Computed values

## wurtzite GaN with Sc on 58.3% of the cation sites, stress-free, one quasi-random Sc28Ga20N48 cell, lowest unconstrained path found for polarization reversal in 48 formula units
HSE06 on r2SCAN+rVV10 geometries results
remark: not checked against measurements
switching barrier E_b: 26.5 meV per formula unit

## pristine amorphous HfO2 surface, etch step Br2(g) → Br (on 1 Hf) + Br (on 2 Hf and 1 O) (Br2 breaking its Br-Br bond), 1.19 nm² slab cell
rev-vdW-DF2//r2SCAN+rVV10 results
remark: not checked against measurements; one patch of a glass that a learned potential made
reaction energy with the separated reactants as the zero of energy: -0.84 eV